Calculated properties

thermal Ru(hfac)2(CO)2/H2 ALD process for Ru on Ru(0001), doses: 10 Pa for 2 s then 100 Pa for 10 s, with 5 s purges, hfac: hexafluoroacetylacetonate by a mean-field microkinetic model on r2SCAN+rVV10//rev-vdW-DF2 (worse than guessing on published processes) (remark: this model missed its lab check; the model has no sink for the precursor's carbon, so any that stays limits growth; no growth of Ru, with solid C favoured; that may be false, as this functional puts deposition too far uphill) -> net growth per cycle (GPC) of Ru at 100 °C 0.0052 atoms/nm²